bixbyite Y2O3, complex formed by F at the O position and F at the O position, charge -1, spin 1/2, about C1 symmetry, nucleus: F with 4 Y at 2.34 to 2.49 Å and 1 F at 2.49 Å, part of the defect, 2.34 Å from the atom with the most spin by r²SCAN on HSE06 geometries (remark: in a test radical the isotropic part was over 25% off the all-electron value) => ¹⁹F isotropic hyperfine interaction A_iso 2.67 MHz, anisotropic hf coupling A_aniso of ¹⁹F (A∥ = A_iso + 2A_aniso) 1.83 MHz
HfO2 (Pca21), F on O's site next to Ti on Hf's site, charge +2, spin 1/2, on the O site with 3 Hf at a mean 2.10 Å, about C1 symmetry, nucleus: F with 2 Hf at 2.10 to 2.22 Å and 1 Ti at 2.47 Å, part of the defect, 2.77 Å from the atom with the most spin by HSE06 (remark: the electron may be partly the host's own; in a test radical the isotropic part was over 25% off the all-electron value) => ¹⁹F isotropic hyperfine interaction A_iso -9.25 MHz, anisotropic hf coupling A_aniso of ¹⁹F (A∥ = A_iso + 2A_aniso) 1.43 MHz